Simulation summary

Formula & Case & Theory & d(N–Hf) at the defect [Å] \\
\hline
A-La$_2$O$_3$ & Hf-N pair (Hf$_\text{La}$–N$_\text{O}$), q = -2 e, O site (CN = 4), C1 symmetry, approximately Cs & HSE06 at r2SCAN's lattice & 2.009 \\